[HSE06 on r2SCAN geometries] amorphous indium gallium oxide with an atomic In:Ga ratio of 3:1, In atom (bonded to 6 O at 2.14 to 2.24 Å), quenched structure 4, no defects (remark: such values missed their lab check, which had only other elements; a learned potential made the glass): ¹¹⁵In nuclear quadrupole coupling constant (C_Q) = -108 MHz
[LAK on r2SCAN geometries] amorphous InGaZnO4 cooled from the melt at 3 K/ps, In atom (with a share of the trapped electrons; neighbours O at 2.13, 2.21, 2.24, 2.27 and 2.47 Å; nearest metal In at 2.84 Å; 5.51 Å from the defect) at an O vacancy holding one H (charge -1; as H on metal; the missing O was bonded to 1 In, 1 Ga and 2 Zn; nearest metals Zn at 1.6 Å, Zn at 1.9 Å, Ga at 2.2 Å, In at 2.6 Å and Ga at 3.0 Å) (remark: such values missed their lab check, which had only other elements; a learned potential made the glass; metals trap two of the electrons, and in HSE06 such forms are almost never as stable as charge +1; the sign means little, as η is near 1): ¹¹⁵In nuclear quadrupole coupling constant (C_Q) = 249 MHz, η_Q = 0.96